First-principles data

the Cu monomer on a monolayer of W strained pseudomorphically to Ru(0001) was studied in transition-state theory on RPBE with r²SCAN+rVV10's prefactor (remark: not checked against measurements; the added element's arrangement is assumed; only a scale, as the barrier is under 3 kT), where its jump rate per path along the easiest diffusion direction at 100 °C equals 1.1e+11 s⁻¹, its jump rate per path along the easiest diffusion direction at 250 °C equals 2.5e+11 s⁻¹ and its jump rate per path along the easiest diffusion direction at 400 °C equals 3.9e+11 s⁻¹.